Calculated properties

transition state of the gas-phase protolysis Hf(N(CH3)2)4 + N2H4 → Hf(N(CH3)2)3(NH2NH) + HN(CH3)2, singlet pathway by ωB97X-D3(BJ) → r_H–N (forming bond) 1.36 angstrom, Mayer bond order of the forming H-N bond 0.38
transition state of the gas-phase protolysis Hf(N(CH3)2)4 + CH3OH → Hf(N(CH3)2)3(CH3O) + HN(CH3)2, singlet pathway by ωB97X-D3(BJ) → r_H–N (forming bond) 1.51 angstrom, Mayer bond order of the forming H-N bond 0.23